* orthorhombic CuYPbS3 (space group Pnma): hybrid DFT (HSE06) calculated lowest direct bandgap 2.49 eV, calculated band gap with SOC 2.09 eV